Simulation summary

* the reaction CHCCHCCH* → CHCCH* + CHC* on Mo(110): rev-vdW-DF2 (remark: the barrier may be too low, as DFT didn't follow the whole path) length of the breaking C-C bond at the TS 2.08 angstrom, abs(ν_imag) at the TS, rigid slab 47 cm⁻¹, total net Bader charge of the adsorbed species in the TS geometry -2.67 e, ΔE_ZPE‡ for the forward reaction -0.09 eV
* carbon-depositing step CC(O)CHCO* → OCCHCO* + C* on the (0001) face of cobalt: rev-vdW-DF2 length of the breaking C-C bond at the TS 1.92 angstrom, abs(ν_imag) at the TS, rigid slab 438 cm⁻¹, total net Bader charge of the adsorbed species in the TS geometry -1.62 e, ΔE_ZPE‡ for the forward reaction -0.07 eV
* CH3CH* dissociation to CH3* + CH* on Al3Ta(110)-Al: rev-vdW-DF2 length of the breaking C-C bond at the TS 2.17 angstrom, abs(ν_imag) at the TS, rigid slab 461 cm⁻¹, total net Bader charge of the adsorbed species in the TS geometry -1.74 e, ΔE_ZPE‡ for the forward reaction -0.08 eV
* the reaction C2* → 2 C* on Ni/Si-terminated NiSi(010) (axes b < a < c): rev-vdW-DF2 (remark: the surface itself rearranges) length of the breaking C-C bond at the TS 1.99 angstrom, abs(ν_imag) at the TS, rigid slab 335 cm⁻¹, total net Bader charge of the adsorbed species in the TS geometry -2.88 e, ΔE_ZPE‡ for the forward reaction -0.06 eV
* CH2C(O)CHC(CH2)O* → CH2C(CH)O* + CH2CO* on Ru(10-15): rev-vdW-DF2 length of the breaking C-C bond at the TS 1.90 angstrom, abs(ν_imag) at the TS, rigid slab 461 cm⁻¹, total net Bader charge of the adsorbed species in the TS geometry -1.37 e, ΔE_ZPE‡ for the forward reaction -0.11 eV
* breakdown of CCN already adsorbed on Si-terminated CoSi2(111) into CN* and adsorbed C: rev-vdW-DF2 length of the breaking C-C bond at the TS 2.41 angstrom, abs(ν_imag) at the TS, rigid slab 253 cm⁻¹, total net Bader charge of the adsorbed species in the TS geometry -3.18 e, ΔE_ZPE‡ for the forward reaction -0.06 eV
* bond scission in adsorbed CCHCHCHCHC to give 2 CHCHC* on Ir(111): rev-vdW-DF2 length of the breaking C-C bond at the TS 2.11 angstrom, abs(ν_imag) at the TS, rigid slab 479 cm⁻¹, total net Bader charge of the adsorbed species in the TS geometry -0.83 e, ΔE_ZPE‡ for the forward reaction -0.09 eV
* *CH2CH → *CH2 + *CH on β-Mo2N(001) (Mo/N-terminated): rev-vdW-DF2 length of the breaking C-C bond at the TS 2.10 angstrom, abs(ν_imag) at the TS, rigid slab 287 cm⁻¹, total net Bader charge of the adsorbed species in the TS geometry -1.13 e, ΔE_ZPE‡ for the forward reaction -0.01 eV
* rearrangement of the cyclic adsorbate CCHCHCHCH to adsorbed CHCHCHCCH on the silicon-terminated (011) facet of IrSi in the b < a < c setting: rev-vdW-DF2 (remark: the barrier may be too low, as DFT didn't follow the whole path) length of the breaking C-C bond at the TS 2.25 angstrom, abs(ν_imag) at the TS, rigid slab 281 cm⁻¹, total net Bader charge of the adsorbed species in the TS geometry -1.21 e, ΔE_ZPE‡ for the forward reaction -0.08 eV
* decomposition of adsorbed CCCCC to adsorbed CCCC and adsorbed atomic carbon over the Si-terminated (011) surface of MnP-structured RhSi (lattice constants b < a < c): rev-vdW-DF2 length of the breaking C-C bond at the TS 2.16 angstrom, abs(ν_imag) at the TS, rigid slab 253 cm⁻¹, total net Bader charge of the adsorbed species in the TS geometry -2.85 e, ΔE_ZPE‡ for the forward reaction -0.07 eV
* decomposition of adsorbed star-like C4 to adsorbed CCC and an adsorbed C atom over Al-terminated RuAl(100), star-C4: three bare carbon atoms around a fourth: rev-vdW-DF2 length of the breaking C-C bond at the TS 1.92 angstrom, abs(ν_imag) at the TS, rigid slab 249 cm⁻¹, total net Bader charge of the adsorbed species in the TS geometry -4.71 e, ΔE_ZPE‡ for the forward reaction -0.06 eV
* elementary step (CH3)3CN* → CH3C(CH3)N* + CH3* over the Si termination of hexagonal MoSi2(10-11): rev-vdW-DF2 length of the breaking C-C bond at the TS 2.13 angstrom, abs(ν_imag) at the TS, rigid slab 425 cm⁻¹, total net Bader charge of the adsorbed species in the TS geometry -1.24 e, ΔE_ZPE‡ for the forward reaction -0.12 eV
* carbon-depositing step CCHCHCC* → CCHCHC* + C* on the (211) face of rhodium: rev-vdW-DF2 length of the breaking C-C bond at the TS 2.03 angstrom, abs(ν_imag) at the TS, rigid slab 507 cm⁻¹, total net Bader charge of the adsorbed species in the TS geometry -0.97 e, ΔE_ZPE‡ for the forward reaction -0.06 eV
* CH3C(C)CH* dissociation into CH3CCH* and C* on the Al/Co-terminated CoAl(110) surface: rev-vdW-DF2 length of the breaking C-C bond at the TS 1.84 angstrom, abs(ν_imag) at the TS, rigid slab 371 cm⁻¹, total net Bader charge of the adsorbed species in the TS geometry -2.36 e, ΔE_ZPE‡ for the forward reaction -0.03 eV
* dissociation step C2_ads → 2 C_ads on Ni(111): rev-vdW-DF2 length of the breaking C-C bond at the TS 2.00 angstrom, abs(ν_imag) at the TS, rigid slab 352 cm⁻¹, total net Bader charge of the adsorbed species in the TS geometry -0.87 e, ΔE_ZPE‡ for the forward reaction -0.05 eV
* the reaction CH2CHCH2* → CH2CH* + CH2* on Co/Si-terminated CoSi(100): rev-vdW-DF2 (remark: the barrier may be too low, as DFT didn't follow the whole path) length of the breaking C-C bond at the TS 2.31 angstrom, abs(ν_imag) at the TS, rigid slab 157 cm⁻¹, total net Bader charge of the adsorbed species in the TS geometry -1.10 e, ΔE_ZPE‡ for the forward reaction -0.11 eV
* CH3CH* dissociation to CH3* + CH* on TaSi2(10-12)-Si: rev-vdW-DF2 length of the breaking C-C bond at the TS 2.09 angstrom, abs(ν_imag) at the TS, rigid slab 517 cm⁻¹, total net Bader charge of the adsorbed species in the TS geometry -1.25 e, ΔE_ZPE‡ for the forward reaction -0.09 eV
* C2H2(ads) → 2 CH(ads) on NiAl(110) with Al/Ni termination: rev-vdW-DF2 length of the breaking C-C bond at the TS 2.20 angstrom, abs(ν_imag) at the TS, rigid slab 157 cm⁻¹, total net Bader charge of the adsorbed species in the TS geometry -2.32 e, ΔE_ZPE‡ for the forward reaction -0.09 eV
* the reaction CCC* → C2* + C* on Al/Sc-terminated Al3Sc(111): rev-vdW-DF2 length of the breaking C-C bond at the TS 1.82 angstrom, abs(ν_imag) at the TS, rigid slab 285 cm⁻¹, ΔE_ZPE‡ for the forward reaction -0.07 eV
* CH3C(O)CHCCH2* dissociation to CH3C(CH)O* + CH2C* on NiSi2(111)-Si: rev-vdW-DF2 length of the breaking C-C bond at the TS 2.31 angstrom, abs(ν_imag) at the TS, rigid slab 254 cm⁻¹, total net Bader charge of the adsorbed species in the TS geometry -2.60 e, ΔE_ZPE‡ for the forward reaction -0.07 eV
* CH2C(CH2)C(CH)CH* dissociation to CH2C(CH2)CCH* + CH* over the Ru/Si-terminated CsCl-type RuSi(110) slab: rev-vdW-DF2 (remark: the surface itself rearranges) length of the breaking C-C bond at the TS 1.95 angstrom, abs(ν_imag) at the TS, rigid slab 468 cm⁻¹, total net Bader charge of the adsorbed species in the TS geometry -2.46 e, ΔE_ZPE‡ for the forward reaction -0.06 eV
* CHCHCHCC* dissociation to C2H2* + CHCC* on NbSi2(10-12)-Si: rev-vdW-DF2 (remark: the barrier may be far too high, as the path may not begin at the reactant's lowest pose) length of the breaking C-C bond at the TS 2.24 angstrom, abs(ν_imag) at the TS, rigid slab 176 cm⁻¹, total net Bader charge of the adsorbed species in the TS geometry -3.68 e, ΔE_ZPE‡ for the forward reaction -0.10 eV
* elementary step CHCHCCH* → CHCHC* + CH* on θ-CuAl2(001) with Al termination: rev-vdW-DF2 length of the breaking C-C bond at the TS 2.12 angstrom, abs(ν_imag) at the TS, rigid slab 246 cm⁻¹, total net Bader charge of the adsorbed species in the TS geometry -3.91 e, ΔE_ZPE‡ for the forward reaction -0.08 eV
* the reaction CCHCHCCHC* → CCHCHC* + CHC* on Si-terminated C54-TiSi2(111): rev-vdW-DF2 (remark: the surface itself rearranges) length of the breaking C-C bond at the TS 2.07 angstrom, abs(ν_imag) at the TS, rigid slab 171 cm⁻¹, total net Bader charge of the adsorbed species in the TS geometry -4.64 e, ΔE_ZPE‡ for the forward reaction -0.12 eV